First-principles data

Crystal & Symmetry & Case & Functional & Remark & Result \\
\hline
karrooite (MgTi2O5) & Cmcm & Ca substituting for Ti, 1 in 12 & DFT (PBEsol) & - & net spin moment of the cell 0.010 μB; largest spin moment on one atom 0.376 μB \\
yttrium indium nitride YIn3N4 & Pm-3m & neutral Y_i, 32-atom host supercell & DFT (r2SCAN) & - & density of states within about 0.4 eV of the Fermi level 0.109 states/eV per atom \\
Cs3Y3Zn3BiSe8 & Cmcm & widely separated impurity pair & DFT-LDA & doubtful: it includes the strain energy of another functional's geometry & interaction energy of the pair (negative for attraction) -0.386 eV \\
Hf-Co-Ga compound Hf6CoGa2 & P-62m & - & optB88-vdW & - & density of states within about 0.4 eV of the Fermi level 0.993 states/eV per atom \\
Ba-Au-In compound BaAuIn3 & I4mm & neutral Ba_In (4-fold site), 25-atom cell, μi = μi(pure element) & DFT (PBEsol) & - & defect formation energy 0.56 eV \\
hafnium gallium carbide Hf2GaC & R-3m & - & PET-MAD-S 1.6 (machine-learned potential) & - & volume 16.2 Å³/atom \\
LaY5P2As4 & C2/m & - & hybrid DFT (HSE06) & - & density of states within about 0.4 eV of the Fermi level 0.062 states/eV per atom \\
Mg-Ti-Ta compound MgTiTa & P4/nmm & W_Ta, on 1 of 8 sublattice sites & DFT (r2SCAN) & - & density of states within about 0.4 eV of the Fermi level 0.878 states/eV per atom \\